Computed values

NaTl2In3Br6 [C2/m, #12] by HSE06 -> calculated smallest direct band-gap energy E_g,dir 2.43 eV, bandgap calculated with spin–orbit coupling (SOC) 2.31 eV, calculated min. direct gap (incl. SOC) 2.31 eV
C10H15ClN4O2S [P-1, #2] by HSE06 -> calculated smallest direct band-gap energy E_g,dir 2.78 eV, bandgap calculated with spin–orbit coupling (SOC) 2.72 eV